Simulation summary

1. NaAgS [P4/nmm]: TASK effective mass of electrons 0.30 m0